{"formula": "Cl on the N site at the (11-21) twin boundary in WC-type TaN", "case": "solute concentration at the boundary of 1 atom/0.66 nm²", "xc": "r²SCAN", "remark": "not checked against measurements", "impurity segregation energy at the most favourable site with respect to a substitutional lattice site in bulk TaN (negative = exothermic) [eV]": -1.51}
{"formula": "a-InGaZnO (In:Ga:Zn = 5:1:3)", "case": "O atom (bonded to 1 In and 2 Ga at 1.85 to 2.12 Å), no defects, quench #5", "xc": "LAK on r²SCAN geometries", "remark": "such values missed their lab check; a learned potential made the glass", "oxygen-17 quadrupolar coupling C_Q [MHz]": 4.96}
{"formula": "atomic N on Me-amd/Ir(111) (2.5 Me-amd per nm²)", "case": "1.61 nm² cell, Me-amd: N,N'-dimethylacetamidinate", "xc": "r²SCAN+rVV10//rev-vdW-DF2", "remark": "the same calculation in rev-vdW-DF2 missed its lab check on clean surfaces; the clean surface's cell may differ in width", "change in adsorbate binding energy from the clean surface (positive = weakened, negative = strengthened) [eV]": 0.02}
{"formula": "bare Cu2O (111) substrate", "case": "surface Cu atom (bonded to 2 O; 1.1 Å below the adsorbate-free surface's top heavy atom; one of 2 alike) beside reacted AlMe3 (split into CH3Al (on O), CH3 (on O) and CH3CuO (with CuO from the slab, with no bond to the surface)), adsorbed at an areal density of 0.81/nm²", "xc": "r²SCAN on r²SCAN+rVV10 geometries", "remark": "another termination may be more stable; the surface is metastable, as it has a lower form; includes a rearrangement of the slab; other products may be lower", "Bader atomic charge q(Cu) in the electronic ground state [e]": 0.54, "Bader charge on core-ionised Cu, counting the hole's positive charge [e]": 1.08}
{"formula": "the gas-phase protolysis Zr(N(CH3)2)4 + HCl → Zr(N(CH3)2)3Cl + HN(CH3)2", "xc": "collision theory for hard spheres 5 Å across", "remark": "not checked against measurements; no saddle was found, and the real rate may be far lower", "log10 of an upper bound on the high-pressure-limit rate coefficient in cm³ molecule⁻¹ s⁻¹ at 100 °C": -9.4, "log10 of an upper bound on the high-pressure-limit rate coefficient in cm³ molecule⁻¹ s⁻¹ at 200 °C": -9.4, "log10 of an upper bound on the high-pressure-limit rate coefficient in cm³ molecule⁻¹ s⁻¹ at 300 °C": -9.3, "log10 of an upper bound on the high-pressure-limit rate coefficient in cm³ molecule⁻¹ s⁻¹ at 400 °C": -9.3}
{"formula": "individual germanium atom adsorbed on Si(111) whose outermost atoms are each terminated by one fluorine atom", "xc": "HSE06//r²SCAN+rVV10", "remark": "the same calculation in r2SCAN+rVV10 missed its lab check on barriers; the adatom is metastable, as it's lower once it enters or rearranges the surface; an idealized termination", "minimum activation energy for surface diffusion by hopping [eV]": 0.165}
{"formula": "an O vacancy with added 2 H near the interface of SiO2 on Si(001) (model 2)", "case": "0.2 Å into the amorphous SiO2 from interface 1", "xc": "HSE", "remark": "one site in one model; not checked against measurements", "binding energy (positive if bound) relative to 2 separate atoms of interstitial H 5.3 Å into the amorphous SiO2 (Fermi level at the VBM of Si) [eV]": 2.89, "binding energy (positive if bound) relative to 2 separate atoms of interstitial H 5.3 Å into the amorphous SiO2 (Fermi level at mid-gap of Si) [eV]": 4.01, "binding energy (positive if bound) relative to 2 separate atoms of interstitial H 5.3 Å into the amorphous SiO2 (Fermi level at the CBM of Si) [eV]": 4.27}
{"formula": "first-order saddle point on the gas-phase protolysis pathway from Al(CH3)ClI + HI to AlClI2 + CH4", "case": "singlet pathway", "xc": "ωB97X-D3(BJ)", "H···C separation in the nascent bond [angstrom]": 1.67, "MBO(H···C) for the bond being formed": 0.18}
{"formula": "β-Ga2O3", "sg": "C2/m", "case": "Fe on Ga's site next to interstitial Li, charge +1, spin 5/2, on the Ga site with 6 O at a mean 2.00 Å, about C1 symmetry, nucleus: O with 2 Ga at 1.83 to 1.96 Å and 1 Fe at 1.94 Å, 1.94 Å from the atom with the most spin", "xc": "HSE", "p-orbital spin population in the atom's PAW sphere [electrons]": 0.116}
{"formula": "hydroxylated monoclinic HfO2(001), with 7.6 bridging OH per nm², after adding 7.6 HF per nm²", "case": "one impact of a neutral 25 eV Ar atom, incident along the normal, aimed at a point 0.1 Å from the highest Hf atom, on a line that passes 0.70 Å from F at the top and 1.99 Å from H at the top, slab at 0 K", "xc": "r²SCAN molecular dynamics", "remark": "not checked against measurements; one trajectory, not a mean", "angle of reflection θr of Ar relative to the normal [degrees]": 17, "deflection angle of the reflected Ar from its incoming direction [degrees]": 163, "exit angle of the HF ejected from the front (from the normal) [degrees]": 36, "exit angle of the H2O ejected from the front (from the normal) [degrees]": 11}
{"formula": "a-InGaZnO (In:Ga:Zn = 1:4:1)", "case": "Ga atom (bonded to 4 O; 2.68 Å from the defect) at an O vacancy (charge +2; the missing O was bonded to 2 In and 1 Ga; nearest metals In at 2.3 Å, Ga at 2.7 Å, In at 2.8 Å, Ga at 3.1 Å and Ga at 3.3 Å)", "xc": "LAK on r²SCAN geometries", "remark": "such values missed their lab check; a learned potential made the glass", "⁷¹Ga QCC (C_Q) [MHz]": 28.0}
{"formula": "clean (110) surface of InAs", "case": "reaction N2H4 → NHNH2* + H* (dissociative adsorption), A = 1.57 nm² per surface cell", "xc": "transition-state theory on rev-vdW-DF2//r²SCAN+rVV10", "remark": "r2SCAN+rVV10 missed its lab check on barriers", "log10 r (r in s⁻¹ per free site), from the gas phase at 1 Torr and 200 °C": -6.0, "log10 r (r in s⁻¹ per free site), from the gas phase at 1 Torr and 300 °C": -4.8, "log10 r (r in s⁻¹ per free site), from the gas phase at 1 Torr and 400 °C": -3.9, "log10 of the surface reaction rate constant in s⁻¹, starting from the adsorbed state, at 100 °C": -10.5, "log10 of the surface reaction rate constant in s⁻¹, starting from the adsorbed state, at 200 °C": -5.8, "log10 of the surface reaction rate constant in s⁻¹, starting from the adsorbed state, at 300 °C": -2.7}
{"formula": "Mo", "sg": "Im-3m, No. 229", "case": "Re replacing Mo at a ⟨100⟩ dislocation of edge character, Burgers vector b = ⟨100⟩, ξ = ⟨011⟩, glide on (011), linear defect density of 1 per 8.9 Å", "xc": "GGA-PBEsol", "shortest bond length of Re at the dislocation core [angstrom]": 2.51, "Löwdin charge on Re at the dislocation core [e]": 0.13, "separation between the most favourable binding site and the centre of the dislocation core [angstrom]": 1.6, "percentage excess in Voronoi volume at its preferred site in the pristine core [%]": -6.2}
{"formula": "antipolar o-HfO2 (Pbca) with Ce substituted at 12.5% of the cation sites", "case": "polar-phase (111) in-plane lattice, ε∥ = 0%, this phase in its lowest-energy epitaxial orientation, single quasirandom Hf28Ce4O64 supercell", "xc": "GGA-PBEsol", "remark": "not checked against measurements", "energy difference from the polar Pca2_1 film, E − E_film(Pca2_1) [meV per formula unit]": -5.5}
{"formula": "Ni2Si", "sg": "Pnma, No. 62", "case": "Be in solid solution, element-rich limits at μi = μi(pure element) or where a vacancy formation energy reaches zero, other compounds neglected", "xc": "r²SCAN", "remark": "this method missed its lab check", "Ni-rich equilibrium activation enthalpy of diffusion via V_Ni, with its most stable site as the zero of energy [eV]": 4.19, "equilibrium activation energy for diffusion by the Ni vacancy mechanism, relative to its most stable site (Si-rich limit) [eV]": 1.45}
{"formula": "Ti2AlC", "sg": "P63/mmc", "case": "Zn on C's site", "xc": "RPBE on r²SCAN geometries", "remark": "not checked against measurements", "solution energy of Zn relative to bulk Zn and diamond [eV]": 5.49}
{"formula": "theta-Al2O3", "case": "O-site N adjacent to Al-site Si, charge +1, spin 1/2, on the Al site with 4 O at a mean 1.77 Å and the O site with 3 Al at a mean 1.79 Å, about C1 symmetry, nucleus: Al with 3 O at 1.74 to 1.78 Å and 1 N at 1.86 Å, 1.86 Å from the atom with the most spin", "xc": "HSE", "aluminum-27 nuclear quadrupole coupling eQV_zz/h [MHz]": 6.97, "quadrupole asymmetry parameter": 0.56, "local spin population from Voronoi analysis [electrons]": 0.001, "s-orbital spin population in the atom's PAW sphere [electrons]": -0.003, "p-orbital spin population in the atom's PAW sphere [electrons]": -0.005, "integrated d spin density inside the atomic PAW sphere [electrons]": 0.003}
{"formula": "gaseous Ga(vinyl)2", "case": "name: divinylgallium", "xc": "binary-encounter-Bethe (BEB) theory on G0W0 levels//ωB97X-D3(BJ)", "remark": "not checked against measurements", "total cross section for ionization by electron impact at 50 eV [Å²]": 13.5, "total cross section for ionization by electron impact at 70 eV [Å²]": 14.0, "total cross section for ionization by electron impact at 100 eV [Å²]": 13.5, "total cross section for ionization by electron impact at 200 eV [Å²]": 10.8, "total cross section for ionization by electron impact at 500 eV [Å²]": 6.49, "total cross section for ionization by electron impact at 1000 eV [Å²]": 4.03}
{"formula": "Rh", "sg": "Fm-3m, No. 225", "case": "decohesion at a (111) layer of chromium atoms substituting for rhodium, Cr coverage 4.0 atoms nm⁻² or 1 per 4 primitive 1×1 cells, no net cell charge, cleavage through a 2.19 Å interlayer gap", "xc": "RPBE on rescaled r²SCAN geometries", "remark": "not checked against measurements", "W_sep(with Cr) − W_sep(pure) per Cr atom for rigid cleavage [eV]": 0.26, "ideal cleavage strength (rigid separation, estimated at the opening where the r2SCAN stress peaks) [GPa]": 30.0, "relative change in maximum cleavage stress with respect to the pristine crystal, estimated at the separation where the r²SCAN traction peaks [%]": 0.7}
{"formula": "bixbyite In2O3", "case": "In-site Tc, charge +3, spin 1/2, on the In site with 6 O at a mean 2.19 Å, about C2 symmetry, nucleus: In with 6 O at 2.10 to 2.34 Å, 3.4 Å from the atom with the most spin, mean of 2 alike", "xc": "r²SCAN on HSE06 geometries", "remark": "the isotropic part lacks core polarization", "A_iso(¹¹⁵In) [MHz]": 128, "axial hyperfine parameter b for indium-115 (with A∥ = a + 2b) [MHz]": 5.83}
{"formula": "CHCCHCHCHC* → CHCHCHC* + CHC* step on the Ni/Si-terminated NiSi(010) slab (bulk axes ordered b < a < c)", "xc": "optB88-vdW//rev-vdW-DF2", "remark": "the same calculation in rev-vdW-DF2 missed its lab check; the surface itself rearranges; a much lower path may exist", "forward barrier Ea,fwd, referenced to the adsorbed reactant [eV]": 1.98}
{"formula": "InGaZnO4", "sg": "P2/m", "case": "Re on Ga's site, Ga and Zn ordered in rows, charge +2, spin 1, about Cs symmetry, nucleus: Ga with 4 O at 1.85 to 1.91 Å, 3.26 Å from the atom with the most spin", "xc": "r²SCAN on HSE06 geometries", "remark": "the isotropic part lacks core polarization; in a test radical the isotropic part was over 25% off the all-electron value", "gallium-69 contact hyperfine constant [MHz]": 56.1, "b(⁶⁹Ga) (axial hf term, A∥ = a + 2b) [MHz]": 1.84}
{"formula": "Ta", "sg": "Im-3m, No. 229", "case": "mixed 1/2⟨111⟩ dislocation (character angle 71°) with an He interstitial, 1/2⟨111⟩(110) slip system, dislocation line along ⟨111⟩, one defect every 8.5 Å along the dislocation", "xc": "GGA-PBEsol", "distance between He and its closest neighboring atom in the bulk [angstrom]": 1.99, "net charge on the helium atom from Löwdin population analysis, in the bulk [e]": 0.26}
{"formula": "Na substituted at the Nb position in non-crystalline Ni60Nb40", "case": "mean across local environments, one per site", "xc": "RPBE on r²SCAN geometries", "remark": "not checked against measurements; a learned potential made the glass; only 2 sites gave a value", "substitution energy relative to bulk Na and bulk Nb [eV]": 2.16}
{"formula": "wurtzite CdSe (P63mc) with In on 6.25% of the Cd sites (1.1×10²¹ cm⁻³)", "case": "periodic array of neutral dopants, at the undoped r2SCAN+rVV10 lattice, no spin-orbit coupling", "xc": "HSE06 on r²SCAN geometries", "remark": "not checked against measurements", "dopant-induced VB edge shift (host-core reference) [eV]": -0.051, "unfolded spectral weight of the valence band maximum [%]": 93, "In-projected weight of the valence-band edge [%]": 0.2, "conduction-band shift ΔEc relative to the undoped crystal, aligned at the host cores [eV]": -0.341, "CBM spectral weight [%]": 89, "indium character of the conduction band edge [%]": 15}
{"formula": "ordered Hf0.5Zr0.5O2", "sg": "Pc, No. 7", "case": "O-site N adjacent to Hf-site Ti, polar orthorhombic phase, Hf and Zr in alternate (001) planes, charge 0, spin 1/2, on the O site with 2 Hf and 1 Zr at a mean 2.11 Å, about C1 symmetry, nucleus: Zr with 6 O at 2.02 to 2.27 Å and 1 N at 2.29 Å, 2.29 Å from the atom with the most spin", "xc": "PBEsol on HSE06 geometries", "remark": "not checked against measurements; this charge is never the stable one", "⁹¹Zr nuclear quadrupole coupling constant (NQCC) [MHz]": -24.9}
{"formula": "Mo(NH3)Br(ad) → Mo(HBr)(NH2)(ad) step on the Mo/N termination of β-Mo2N(001)", "xc": "rev-vdW-DF2", "remark": "this method puts whole depositions too far uphill", "ΔEr (each adsorbed species calculated separately) [eV]": 1.55}
{"formula": "protolytic elimination of HCl from Mo(CH3O)2Cl2 + CH3OH to form Mo(CH3O)3Cl in the gas phase", "xc": "ωB97X-D3(BJ)", "reaction entropy change ΔS at 298 K and a pressure of 1 bar [J/(mol K)]": -25.6, "ΔZPE of reaction [kJ/mol]": -10.9}
{"formula": "CoSi", "sg": "P213, No. 198", "case": "B20 structure, [100] uniaxial tensile loading, lateral stresses relaxed to zero", "xc": "r²SCAN", "volume change at 15% tensile strain [%]": 7.8, "volume change at 17.5% tensile strain [%]": 9.2, "volume change at 20% tensile strain [%]": 10.6, "volume change at 22.5% tensile strain [%]": 12.0, "volume change at 25% tensile strain [%]": 13.3, "volume change at 27.5% tensile strain [%]": 14.6}
{"formula": "N vacancy close to the GaN(0001)/Al2O3 interface", "case": "Ga-face GaN(0001)/Al2O3, interface no. 1, 4.1 Å on the GaN side", "xc": "HISS", "remark": "one site in one model; the same calculation in HSE06 missed its lab check", "ε(+3/+1) − E_VBM, GaN [eV]": 0.90, "ε(+1/0) − E_VBM, GaN [eV]": 3.49, "ε(0/-1) − E_VBM, GaN [eV]": 3.54}
{"formula": "transition state of the gas-phase silylation Sc(Me-amd)3 + SiH4 → Sc(Me-amd)2(SiH3) + HMe-amd", "case": "singlet path; HMe-amd: N,N'-dimethylacetamidine, Me-amd: N,N'-dimethylacetamidinate", "xc": "ωB97X-D3(BJ)", "absolute value of the imaginary frequency [cm-1]": 1154, "additional inter-reactant Sc–H bond distance [angstrom]": 2.16, "Mayer bond order for the additional inter-reactant Sc-H bond": 0.15, "sum of Hirshfeld charges on the atoms of the first reactant [e]": 0.16}
{"formula": "TaB2", "sg": "P6/mmm, No. 191", "case": "Pd diffusing by the vacancy mechanism, on the Ta sublattice, in a pair with one Ta vacancy", "xc": "optB86b-vdW on r²SCAN geometries", "remark": "not checked against measurements; activation energies built on it missed their lab check", "migration energy in the (001) plane [eV]": 4.95, "upper bound on the 3D migration barrier [eV]": 7.64, "highest saddle-point energy for solute jumps, relative to the most stable solute–vacancy pair [eV]": 0.52}